Simulation summary

Compound & System & Method & Remark & Result \\
\hline
nitrogen incorporated in place of oxygen in an amorphous In-Ga-O network (In-to-Ga ratio of 3 to 1) & original O-site coordination: 1 Ga + 3 In at 1.91, 2.20, 2.21 and 2.33 Å, respectively & r2SCAN & a learned potential made the glass; not checked against measurements, and a related check on crystals missed; one site in one model & reaction energy of filling the O vacancy (negative if favourable) (from ½N2, charge 0 when empty and -1 when filled, Fermi level at the conduction band minimum) 0.12 eV; reaction energy of filling the O vacancy (negative if favourable) (from ½N2, charge +2 when empty and -1 when filled, Fermi level at the conduction band minimum) 1.25 eV \\
Ru(acac)3 adsorbed on Ru(0001), with a quarter layer of O in hcp hollows (2×2) & adsorbed as the whole molecule, 0.57 per square nanometre & rev-vdW-DF2 & not checked against measurements; partly dissociated, with a bond stretched by over 18% & adsorption energy (negative if bound) -1.93 eV \\